Calculated properties

HSE06 ΔSCF on r²SCAN geometries gives an In atom (neighbours O at 2.09, 2.10, 2.14, 2.18, 2.26 and 2.36 Å; nearest metal Ga at 2.92 Å) in amorphous In-Ga oxide (In:Ga = 1:2) (defect-free, quenched sample 8) (remark: not checked against measurements; a learned potential made the glass) a XPS chemical shift ΔE_b of the In 3d level relative to its mean in the defect-free film of -0.31 eV.